Calculated properties

Crystal  Space group  System  Theory  Remark  Fermi-contact hyperfine coupling a for silicon-29 [MHz]  Anisotropic part b of the silicon-29 hyperfine interaction (where A∥ = a + 2b) [MHz]
diamond cubic Si  Fd-3m  N_i-Sb_Si pair, charge +1, spin 1/2, about Cs symmetry, nucleus: Si with 4 Si at 2.33 to 2.36 Å, 3.72 Å from the atom with the most spin, mean of 2 alike  hybrid DFT (HSE06)  sensitive to the k-mesh; the isotropic part lacks core polarization  -24.2  -3.68